Computed values

lanthanum aluminum nitride La3AlN [R-3m] / DFT (r2SCAN) / lattice constant a: 7.214 Å / lattice constant c: 8.827 Å
Hf3Zr3ZnBi2 [P31m], Si substituting for Bi, 1 in 12 / BEEF-vdW / density of states within about 0.4 eV of the Fermi level: 0.662 states/eV per atom
Zr2TiRe8Al intermetallic [P3m1] / OFR2 / density of states within about 0.4 eV of the Fermi level: 0.787 states/eV per atom
nickel zinc arsenide NiZnAs [P4/nmm] / DFT (r2SCAN) / volume: 14.3 Å³ per atom
calcium magnesium phosphide CaMgP [I4/mmm], neutral P vacancy (V_P), 30-atom cell, from the pure elements / DFT (r2SCAN) / formation energy: 3.87 eV
manganese nitride Mn6N [C2/m], neutral H interstitial (H_i), 28-atom cell, Mn-rich / DFT (r2SCAN) (remark: doubtful: the cells may be in different spin or electronic states, so their differences needn't come from the stated change) / formation energy: 0.47 eV
Bi2MnMgS4Cl2 [C2/m], neutral H interstitial (H_i), 30-atom cell / GW (G0W0 from r2SCAN) (remark: not the ground state) / theoretical widest gap near the Fermi level: 1.873 eV / theoretical gap between filled and empty levels: 1.873 eV
Fe3Sn intermetallic, (10-10)-oriented film, about 9 Å thick, with Ge for the outermost Sn / HSE03 / work function: 4.51 eV
wurtz-stannite HgCu2SiS4, substitutional Ti impurity at the Hg site (Ti_Hg), 1 in 4 / hybrid DFT (HSE06) / theoretical gap between filled and empty levels: 1.197 eV / net spin moment of the cell: 2 μB / largest spin moment on one atom: 1.576 μB
BiSr4Te2Br [I4/mmm], (100) facet, 16.4 Å film / AM05 (remark: doubtful: it includes the strain energy of another functional's geometry) / surface energy: 0.34 J/m²
TiCu6Al intermetallic [Pmm2], substitutional Ga impurity at the Al site (Ga_Al), 1 in 4 / SG4 / density of states within about 0.4 eV of the Fermi level: 0.470 states/eV per atom
Ga3NPSb [P3m1] / r2SCAN+SOC / density of states within about 0.2 eV of the Fermi level: 0.134 states/eV per atom